DFT results

hydroxylated α-cristobalite SiO₂(101) (single silanols, 4.9 OH/nm²), Sb atom (in C8H24GeO2SbSi2; bonded to Ge and 2 Si) of the adsorbed product of the step O-Ge(OMe)3* + Sb(SiMe3)3 → O-Ge(OMe)2(Sb(SiMe3)2)* + SiMe3(OMe) (earlier: Ge(OMe)4 binds at O-H and loses OMe as MeOH), coverage 0.61 per nm² | r2SCAN ΔSCF on r2SCAN+rVV10 geometries (remark: not checked against measurements; the product may have lower forms) | initial-state part of the Sb 3d5/2 shift (relative to Sb bonded to 3 Si in gaseous Sb(SiMe3)3) 1.61 eV